First-principles data

PdAl2 (Fm-3m) by r2SCAN+D3(BJ)-ATM => theoretical band gap Eg 0.00 eV
Mg2HgMnTe4 (P3m1) by HSE06 (remark: not the ground state) => largest on-site spin moment 4.534 μB, median photon energy of the optical transitions 5.464 eV
Fe₁₁Si (Cmmm, No. 65), at a pressure of 9 GPa by TM (remark: doubtful: the result may owe much to the strain of another method's geometry) => magnetic moment 1.98 μ_B/atom
Cr₂TaWN₄ (P3, No. 143) by PBEsol => ρ_calc 9.900 g/cc, average nearest-neighbour interatomic distance 1.888 Å, cell length a 5.346 Å, c 10.67 Å